Calculated properties

[r²SCAN+rVV10] Rb2Hg2PdBr2Cl6 (space group C2/m): EFG Vzz (Rb) = -2.54 ×10²¹ V/m², Rb quadrupolar asymmetry parameter ηQ = 0.33, magnitude of the Rb quadrupole coupling constant = 8.21 MHz, frequency of the uppermost Rb NQR line = 4.18 MHz, EFG Vzz (Br) = 46.0 ×10²¹ V/m², Br quadrupolar asymmetry parameter ηQ = 0.15
[r²SCAN + SOC] Ba8AsP3Br4 (space group R-3m): spin-orbit-induced spin splitting in the valence band = 0.00 meV, linear spin-splitting coefficient for holes = 0.00 eV Å, spin-orbit-induced spin splitting in the conduction band = 0.00 meV, conduction-band spin-splitting coefficient α = 0.00 eV Å
[DFT (r2SCAN)] Sc2Fe2Ga2C (space group C2/m): compression modulus = 109 GPa
[r²SCAN+rVV10] C4HF3N2O (space group P2_1/c): electron mass parallel to the b-axis = 1.4 m_0
[DFT (r2SCAN)] YZr3 (space group Pmmn): EFG Vzz (Y) = 5.22 ×10²¹ V/m², Y quadrupolar asymmetry parameter ηQ = 0.07
[DFT (r2SCAN)] zircon-type SmAsO4: magnitude of the O quadrupole coupling constant = 7.87 MHz, frequency of the uppermost O NQR line = 2.36 MHz
[DFT (r2SCAN)] MgTi2MnRh2Al2 (space group P-4m2): logarithmic derivative of the magnetic moment with respect to volume = 0.71, bulk modulus under hydrostatic loading = 142 GPa
[DFT (r2SCAN)] Ca3Ga2Sn2SiO12 (space group I4_1/acd): nearest-neighbour bond length d(Si–O) = 1.64 angstrom, nearest-neighbour bond length d(Ga–O) = 1.85 angstrom, nearest-neighbour bond length d(Sn–O) = 2.03 angstrom, nearest-neighbour bond length d(Ca–O) = 2.37 angstrom